Calculated properties

Crystal & System & Functional & Remark & ¹⁷O quadrupolar coupling constant C_Q [MHz] \\
\hline
amorphous InGaZnO4 & O atom (bonded to 1 Ga and 2 Zn; 3.82 Å from the defect) at interstitial H (charge +1; as a hydroxyl; nearest metals Ga at 2.3 Å, In at 2.7 Å, In at 2.8 Å, Ga at 2.8 Å and In at 3.0 Å) & HSE06 on r2SCAN geometries & such values missed their lab check; a learned potential made the glass & 4.94 \\